DFT results

## Th4As3S(121) in P2/c
r2SCAN results
γ_surf: 0.9 J m⁻²

## GdMg2Ru(041) in Cmcm
r2SCAN results
γ_surf: 1.0 J m⁻²

## TiTaAlC(10-10) in P-3m1
r2SCAN results
γ_surf: 2.2 J m⁻²

## In2(CN2)3(02-21) in R-3c
r2SCAN results
γ_surf: 0.6 J m⁻²

## Ta3Rh(310) in Pm-3n
r2SCAN results
γ_surf: 3.1 J m⁻²

## BaHf(BO3)2(0001) in R-3c
r2SCAN+rVV10 results
γ_surf: 0.8 J m⁻²

## Ga3Re(NO2)4(NO3)16(11-1) in P1
r2SCAN+rVV10 results
remark: perhaps lowered by a distortion
γ_surf: 0.2 J m⁻²

## Sr5Mn5O13(100) in P4/m
r2SCAN+rVV10 results
γ_surf: 1.4 J m⁻²

## As4S4(102) in C2/c
r2SCAN+rVV10 results
γ_surf: 0.2 J m⁻²

## AuInO2 in R-3m, (01-12) surface
r2SCAN results
γ_surf: 0.8 J m⁻²

## In2WO6(013) in P212121
r2SCAN results
γ_surf: 1.2 J m⁻²

## N6S5(021) in C2/c
r2SCAN+rVV10 results
γ_surf: 0.2 J m⁻²